{"formula": "CuGeS2", "sg": "#12", "xc": "r2SCAN", "net moment [μB per atom]": 0.00}
{"formula": "Pt3Ga2Al4", "sg": "#127", "xc": "r2SCAN", "net moment [μB per atom]": 0.00}
{"formula": "Na2Th5(CN2)2N6", "sg": "#164", "xc": "r2SCAN", "net moment [μB per atom]": 0.00}
{"formula": "ReOsAl3Si", "sg": "#38", "xc": "r2SCAN", "net moment [μB per atom]": 0.00}
{"formula": "Gd2C2I", "sg": "#12", "xc": "r2SCAN", "net moment [μB per atom]": 0.00}
{"formula": "LaRhP", "sg": "#109", "xc": "r²SCAN+rVV10", "net moment [μB per atom]": 0.00}
{"formula": "ZrTiSe4", "sg": "#10", "xc": "optB86b-vdW", "net moment [μB per atom]": 0.00}
{"formula": "Sr2NiNbO6", "sg": "#148", "xc": "r2SCAN", "remark": "the magnetic order is undecided", "net moment [μB per atom]": 0.00}
{"formula": "Ba2FeO4", "sg": "I4/mmm", "xc": "r²SCAN+U", "remark": "the magnetic order is undecided", "net moment [μB per atom]": 0.57}
{"formula": "CuTcO4", "sg": "#82", "xc": "r²SCAN+rVV10", "net moment [μB per atom]": 0.00}
{"formula": "YPt2", "sg": "P63/mmc", "xc": "r2SCAN", "net moment [μB per atom]": 0.00}
{"formula": "AuGa2", "sg": "#225", "xc": "PBE", "net moment [μB per atom]": 0.00}
{"formula": "TlBi4O4Cl7", "sg": "#20", "xc": "HSE06+D3", "net moment [μB per atom]": 0.00}
{"formula": "Pd2Ag7", "sg": "#162", "xc": "r²SCAN+rVV10", "net moment [μB per atom]": 0.00}
{"formula": "SmPdAl", "sg": "#62", "xc": "r2SCAN", "remark": "4f moments left out", "net moment [μB per atom]": 0.00}
{"formula": "W10NiC10", "sg": "P3m1", "xc": "r2SCAN", "net moment [μB per atom]": 0.00}